Simulation summary

outward diffusion of S at the stepped Ru(10-15) surface (1.0 S atoms/nm², from its most stable site up to 2.15 Å deep to that on the surface) was studied in RPBE on rescaled rev-vdW-DF2 geometries (remark: not checked against measurements; a host atom moved far off its site; metastable, as a structure with a displaced host atom lies lower; the saddle leads to a state with a displaced host atom), where its overall activation energy (no ZPE) equals 0.57 eV. Substitutional Al on the Ge site at the 90° Shockley partial dislocation in Ge [Fd3̄m] (Burgers vector 1/6⟨112⟩, line along ⟨110⟩, glide plane (111), core structure: glide set, with the single-period reconstruction, one defect per 16.1 Å of line) was studied in HSE06 on r2SCAN geometries (remark: the same calculation in r2SCAN missed its lab check in Si; an electronic state is unsure), where its dislocation binding energy of the defect with charge -1, positive if attractive equals 0.32 eV. Within r2SCAN+rVV10, one niobium atom on an unsupported, defect-free monolayer of 1T-PtS₂ (as adsorbed) (remark: this method missed its lab check) is found to have an out-of-plane distance from the centre plane of the sheet of 0.71 Å. Within DFT (r2SCAN), layered hexagonal (held flat) ZnO with Mn on 4.17% of the cation sites (stress-free, one quasi-random Zn46Mn2O48 cell) (remark: not checked against measurements; a structure has almost no gap, so the k-mesh may be too coarse) is found to have an energy above the wurtzite phase of 114.8 meV per formula unit. Fe on Ga's site with added H near the interface of Si3N4 on the polar faces of GaN (3.2 Å into the GaN from its (0001) gallium-face interface with Si₃N₄ (interface 1)) was studied in hybrid DFT (HSE06) (remark: one site in one model; its depth differs with its charge), where its spin-only total magnetic moment of the supercell, charge state 0 equals 4 Bohr magnetons and its highest Hirshfeld atomic spin density, on Fe, q = 0 equals 3.54 Bohr magnetons. Within hybrid DFT (HSE06), a Gd_Al center in luzonite-type AlGa₃As₄ (atomically ordered alloy) is found to have a d_min(Gd–As), q = 0 of 2.75 Å and a distance of the Gd atom from the lattice site, charge 0 of 0.05 Å. V_O near the interfaces of SiO₂ on the two polar faces of 4H-SiC (3.5 Å into the amorphous SiO2 from interface 1, the Si face, (0001), of 4H-SiC against SiO2, total charge 0, reaction: Si-Si + a free H atom → Si• + H-Si, or a bridge of H) was studied in RPBE (remark: one path at one site in one model; not checked against measurements), where its transition-state energy with respect to the separated neutral site and free H atom equals 0.62 eV. Within rev-vdW-DF2//r2SCAN+rVV10, HBr/TiO₂(110) (rutile, 5.2 molecules nm⁻² adsorbed on the clean surface) (1.15 nm^2 surface supercell) (remark: a rebuilt layer, which a real surface needn't reach; sensitive to the slab's thickness) is found to have a vacuum level shift relative to the unmodified surface, referenced to the electrostatic potential deep in the slab of 0.45 eV. Co on Al's site in alpha-Al2O3 [R-3c] (charge -1, spin 3/2, about C3 symmetry, nucleus: O with 3 Al at 1.81 to 1.92 Å and 1 Co at 1.97 Å, 1.97 Å from the atom with the most spin, mean of 3 alike) was studied in r2SCAN on HSE06 geometries (remark: in a test radical the isotropic part was over 25% off the all-electron value), where its ¹⁷O hyperfine coupling (A_xx + A_yy + A_zz)/3 equals -14.8 MHz and its ¹⁷O anisotropic HFCC A_aniso (A∥ = A_iso + 2A_aniso) equals -3.29 MHz. Within BEEF-vdW on rev-vdW-DF2 geometries, an ordered monolayer of the amine C18H39N (R-NH2 → RNH2*, R = octadecyl) on bare (111)-oriented nickel surface (areal density 5.5 nm⁻², 2-molecule supercell) (remark: this kind of calculation missed its lab check; such changes were mostly too negative) is found to have a work function change upon coating of -3.33 eV. Within transition-state theory on r2SCAN+rVV10, the reaction O-Ti(C5Me5)(OMe)2* + O3 → O-Ti(OMe)2(C5Me5O3)* (oxidant's insertion; following O-H* + Ti(C5Me5)(OMe)3 → O-Ti(C5Me5)(OMe)2* + MeOH; the grafted Ti is bonded to one O of the surface) on hydroxylated α-cristobalite SiO₂(101) with 4.9 single silanols per nm² (periodic surface cell, 1.63 nm²) (remark: not checked against measurements; one determinant describes ozone poorly) is found to have a decadic logarithm of the rate per available site in 1/s, from the gas phase over the barrier, at 1 Torr and 100 °C of 2.2, a decadic logarithm of the rate per available site in 1/s, from the gas phase over the barrier, at 1 Torr and 200 °C of 2.1, a decadic logarithm of the rate per available site in 1/s, from the gas phase over the barrier, at 1 Torr and 300 °C of 2.0, a decadic logarithm of the rate per available site in 1/s, from the gas phase over the barrier, at 1 Torr and 400 °C of 2.0, a log k (base 10, s⁻¹) referenced to the adsorbed state, T = 100 °C of 7.7 and a log k (base 10, s⁻¹) referenced to the adsorbed state, T = 200 °C of 8.6. Within hybrid DFT (HSE06), W on Hf's site next to interstitial H in HfZrO4 [Pc] (polar orthorhombic phase, Hf and Zr in alternate (001) planes, charge 0, spin 1/2, about C1 symmetry, nucleus: Hf with 7 O at 2.04 to 2.28 Å, 3.82 Å from the atom with the most spin) (remark: hardly checked against measurements for such a metal; the isotropic part lacks core polarization) is found to have an isotropic hyperfine coupling constant of ¹⁷⁷Hf of 6.54 MHz and an axial part (A∥ − A_iso)/2 of the ¹⁷⁷Hf hyperfine tensor of 0.46 MHz. Within r2SCAN+rVV10, a C atom (in C4H10Ga; bonded to 3 H and C; one of 2 alike) of reacted GaEt3 (split into C4H10Ga (on As) and C2H5 (on Ga)) on clean (110)-oriented GaAs surface (adsorption density 0.74 nm⁻²) (remark: other products may be lower) is found to have a min. C-H bond distance of 1.09 Å, a longest C–H bond of 1.10 Å, a bond length d(C-C) of 1.52 Å and a vertical offset Δz from the highest non-H atom of the pre-adsorption surface of 2.4 Å. Within PBEsol on r2SCAN+rVV10 geometries, a free-standing (101) slab of nonpolar orthorhombic (Pbcn) HfO₂ with 8 cation layers (indexing cell 4.9 Å × 5.7 Å × 5.2 Å, H₂O uptake of 2 per 41 Å² per side) (remark: not checked against measurements; sensitive to the arrangement of H) is found to have an abs(E_vac(top face) − E_vac(bottom face)) of 0.00 eV. Within r2SCAN+rVV10, trisilylamine adsorbed on GaN(0001), with NH2 on three in four of the top Ga atoms and NH3 on the rest (intact molecule, surface coverage 0.95 nm^-2) (remark: the slab has an unscreened polarization field) is found to have a shortest nonbonded H···H distance between adsorbate and surface of 2.29 Å. Sr₄Hf₃O₁₀ (Ruddlesden-Popper) (epitaxial (001) film at 0% misfit strain, P21/c symmetry, axes referred to the undistorted Ruddlesden-Popper cell, a ≤ b) was studied in DFT (LDA) (remark: the same calculation in PBEsol on the r2SCAN+rVV10 structure missed its lab check; the Ruddlesden-Popper cell can't hold tilts that may lower it), where its ion-clamped dielectric constant in the a direction equals 4.30, its optical dielectric constant along the b axis equals 4.30 and its optical dielectric constant along the c axis equals 4.27.